| formula | symmetry | functional | energy relative to the C2221 structure [meV/atom] |
|---|---|---|---|
| hexagonal SiO2 | P6_222 | Tersoff (force field) | -11.06 |